Compound	Case	Method	Remark	Result
gas-phase ligand exchange Pt(CH3)3Cp + Al(CH3)3 → Pt(CH3)4 + Al(CH3)2Cp	-	r²SCAN-D4//ωB97X-D3(BJ)	not checked against measurements; the saddle lies below the separated products	activation enthalpy at 298 K relative to the separated reactants on the singlet surface 34.8 kJ/mol
abstraction (PhEt)Ru(C4H6) + NH2 → Ru(cyclo[C(CH2CH2)CHCHCHCHCH])(CH2CHCHCH2) + NH3 in the gas phase	PhEt: ethylbenzene	PBE0-D3(BJ)//ωB97X-D3(BJ)	the same calculation in ωB97M-V missed its lab check on activation energies	activation enthalpy at 298 K relative to the separated reactants on the doublet surface 14.8 kJ/mol
GeCl3F + HF → GeCl2F2 + HCl (gas-phase protonolysis)	-	PW6B95-D3(BJ)//ωB97X-D3(BJ)	the same calculation in ωB97M-V missed its lab check on activation energies	activation enthalpy at 298 K relative to the separated reactants on the singlet surface 97.0 kJ/mol
gas-phase oxidative addition Ru(tmm)(CO)2 + H2S → RuH(tmm)(SH)(CO)2	tmm: trimethylenemethane	r²SCAN-D4//ωB97X-D3(BJ)	the same calculation in ωB97M-V missed its lab check on activation energies	transition-state enthalpy relative to the separated reactants at 298 K for the triplet pathway 87.9 kJ/mol